Computed values

the Σ83 (735)[11-2] symmetric tilt grain boundary in diamond-cubic Si was studied in PBEsol (remark: not checked against measurements; the cut leaves faces that lie above the crystal's plain ones), where its W_sep (work of separation) equals 2.44 J/m².
Within HSE06 on r2SCAN geometries, an extra K atom in phosphosilicate glass with one P to eight Si (Fermi level at mid-gap) (remark: not checked against measurements; the glass is a bond-switching model) is found to have a minimum-energy charge state q of 1 e.
Taᵢ in 4H-silicon carbide (spin-polarized, total moment 0 μB at charge state +3 and 1 μB at charge state +2) was studied in DD-r2SCAN, where its transition level ε(3+/2+) measured from the VBM equals 1.16 eV and its transition level ε(3+/2+) measured down from the CBM equals 2.35 eV.
Within LAK with a full core hole on r2SCAN geometries, an O atom (of a hydroxyl; neighbours Zn at 1.98 Å (which has 4 O), In at 2.28 Å (5 O); H at 0.987 Å; 0.99 Å from the defect) at interstitial H (charge +1; as a hydroxyl; nearest metals Zn at 2.3 Å, In at 2.7 Å, Zn at 2.7 Å, Zn at 2.8 Å and In at 2.8 Å) in amorphous oxide of In and Zn in the atomic ratio 1:3 (remark: such values missed their lab check; a learned potential made the glass) is found to have an O K-edge absorption onset shift relative to the same atom without the defect of 1.71 eV and an O K-edge XAS centroid shift vs. the same atom in the defect-free structure of 0.84 eV.
Within r2SCAN-D4//ωB97X-D3(BJ), the unimolecular decomposition of SiHCl₂(g) to SiHCl(g) and Cl(g) (remark: not checked against measurements) is found to have a bond cleavage energy at 0 K of 3.68 eV.
Within ωB97M-V//ωB97X-D3(BJ), gaseous CH3S(O)CH2 (remark: not checked against measurements) is found to have an ionization energy (adiabatic, cation rearranged) of 7.17 eV.
CH₃NC(CH₃)NCH₂_ads on iridium (111) was studied in detailed balance with unit sticking on optB88-vdW//rev-vdW-DF2 (remark: the same calculation in rev-vdW-DF2 missed its lab check on binding energies), where its desorption rate constant at 200 °C, log10(k/s⁻¹) equals -13.9, its desorption rate constant at 300 °C, log10(k/s⁻¹) equals -8.1 and its desorption rate constant at 400 °C, log10(k/s⁻¹) equals -4.1.
Within rev-vdW-DF2, the Al(CH₃)₃Cl* + RhCl₂* → Al(CH₃)₂Cl* + Rh(CH₃)Cl₂* step on the (110) surface of RhAl with mixed Al/Rh termination (remark: this method missed its lab check; a pose with a barely broken bond is lower; the saddle is only one stage's, and another may be higher; DFT didn't follow the whole path) is found to have an activation barrier with respect to the separately adsorbed reactants of 0.65 eV.